| Compound | Space group | Theory | Remark | Energy difference ΔE with respect to the F-43m ordered configuration [meV atom⁻¹] |
|---|---|---|---|---|
| tetragonal GaCoRuTa | P-42m | SOGGA | doubtful: it includes the strain energy of another functional's geometry | -22.65 |
| MgLaYAl | P4/nmm | optB88-vdW | doubtful: it includes the strain energy of another functional's geometry | 15.10 |
| cubic PdScLiGe | P-43m | mBEEF | doubtful: it includes the strain energy of another functional's geometry | 252.6 |
| tetragonal CoTaSi | P4/nmm | DFT (LDA) | doubtful: it includes the strain energy of another functional's geometry | 566.0 |
| cubic IrTaGe | P-43m | hybrid DFT (HSE06) | doubtful: it includes the strain energy of another functional's geometry | 336.6 |
| tetragonal AlIrTiCa | P4/nmm | DFT (PBEsol) | - | 89.59 |